[r2SCAN+rVV10] otherwise H-saturated Si(001)(2×1), reaction SiH3* + H* → SiH2* + H2(g) (elimination from an adsorbed fragment; the group's H leaves with the other site's H) at the two atoms of one dimer (Ge-SiH3 and Ge-H), surface cell area 2.36 nm² (remark: not checked against measurements; the path's product lies well above the lowest): reaction energy with products at infinite separation = 2.34 eV